First-principles data

Sc2S3 [C2/m, no. 12], (010)-oriented surface, 16.4 Å thick film | GGA-PBEsol | γ_surf 0.59 J m⁻²
ordered In0.5Al0.5P, (11-20) thin film, ~8 Å thick ({110} of the parent cubic lattice), outermost P replaced by As | GGA-PBE | ionization energy 5.38 eV
Li2AgCl3 [Immm], (010) surface, 10.5 Å film | revPBE | ionization energy 5.66 eV
PdCoIr2Si8 [Cmmm, no. 65], point defect Pt(Ir), substituted fraction x = 1/4 | PW91 (remark: doubtful: it includes the strain energy of another functional's geometry) | substitutional energy 0.16 eV
ordered CdIn1.5Al0.5O4 [R-3m, no. 166] | MACE-MPA-0 (machine-learned potential) | VRH shear modulus G 49.40 GPa | isotropic Young's modulus in the Voigt–Reuss–Hill (VRH) scheme 131.8 GPa | single-crystal elastic constant C11 215.0 GPa | single-crystal elastic constant C12 106.2 GPa | single-crystal elastic constant C13 84.02 GPa | single-crystal elastic constant C33 217.4 GPa
PtGe2 [Pnnm], (010) surface, 6.2 Å film | LDA | density of states N(E) averaged over approximately EF ± 0.2 eV 0.494 states/eV per atom
TiGeSi [Fdd2, no. 43], (100)-oriented surface, 6.2 Å thick film | GGA-PBE | γ_surf 1.78 J m⁻²
Ta2Nb3WC6 [C2/m, no. 12], (100)-oriented surface, 4.7 Å thick film | GGA-PBE | electron work function 4.22 eV
face-centered cubic Ag, point defect H(i)^0, 27 atoms per supercell | LDA (remark: doubtful: the k-mesh, or the interpolation on it, may be too coarse) | density of states N(E) averaged over approximately EF ± 0.4 eV 0.256 states/eV per atom
ordered GaAs0.25P0.75 [P-43m, no. 215] | MACE-MPA-0 (machine-learned potential) | V/N 21.5 Å³/atom
C15 HfNi2, point defect Au(Ni), substituted fraction x = 1/16 | r²SCAN | density of states N(E) averaged over approximately EF ± 0.4 eV 0.688 states/eV per atom
LuF3 [P-3m1, no. 164], (10-10)-oriented surface, 10.1 Å thick film | GGA-PBE | ionization energy 8.96 eV
FeB-type TiSi [Pnma], (100) surface, 6.5 Å film | GGA-PBE | nearest-neighbor distance averaged over all atoms 2.447 angstrom | vertical distance between the film's topmost and bottommost nuclei 4.846 angstrom | minimum atomic pair distance r_min 2.381 angstrom
TiSn2S4Se2 [Cm, no. 8], point defect Cl(Se) (next to 1 Sn and 2 Ti), 25% Cl substitution | GGA-PBE (remark: doubtful) | net magnetic moment of the simulation cell (spin only) 0.001 Bohr magnetons | highest spin magnetic moment among all atomic sites 0.000 Bohr magnetons
B2 ScAg, (110)-oriented surface, 7.2 Å thick film | GGA-PBEsol | density of states N(E) averaged over approximately EF ± 0.2 eV 1.199 states/eV per atom
NbWMo2S8 [P1, no. 1] | GFN1-xTB (tight binding) | density of states N(E) averaged over approximately EF ± 0.4 eV 0.321 states/eV per atom
SiC [P-6m2], sheet, 3 layers | r2SCAN+rVV10 | nearest-neighbor distance averaged over all atoms 1.777 angstrom | thickness excluding van der Waals radii 6.916 angstrom | mean interlayer spacing ⟨d⟩ 3.452 angstrom
CoNiAl2 [P4/mmm, no. 123], (110)-oriented surface, 8.0 Å thick film | GGA-PBE | density of states N(E) averaged over approximately EF ± 0.2 eV 0.613 states/eV per atom
TaNbN [P3m1, no. 156], point defect Nb(Ta)^0, relative to the pure elements, supercell of 27 atoms | GGA-PBEsol | defect formation enthalpy ΔHf -0.04 eV
Y3LuAl2O9 [P31m, no. 157] | r²SCAN | mass density 5.608 g/cm3 | nearest-neighbor distance averaged over all atoms 2.013 angstrom | a-axis lattice constant 5.868 angstrom | unit-cell parameter c 6.351 angstrom | average distance between Lu and its 4 nearest neighbours 2.320 angstrom | average distance between Al and its 4 nearest neighbours 1.816 angstrom
ordered Mg0.5Zn0.5O [R3m, no. 160], (11-20)-oriented surface, 8.2 Å thick film | GGA-PBE | nearest-neighbor distance averaged over all atoms 1.937 angstrom | vertical distance between the film's topmost and bottommost nuclei 6.552 angstrom | minimum atomic pair distance r_min 1.867 angstrom
RuZnB4 [Pmm2, no. 25] | PET-OMat-S (machine-learned potential) | B0 203 GPa
ordered SnPbS0.5SeTe0.5 [Pmmm, no. 47] | GGA-PBE | V/N 29.4 Å³/atom
SiO2 [C2, no. 5] | HSE06@PBE | theoretical widest band gap in the vicinity of the Fermi level 7.464 eV | theoretical energy separation between the highest filled and lowest empty states 7.464 eV [observed: SiO2 (phase not stated): band gap 9.0 eV (300 K)]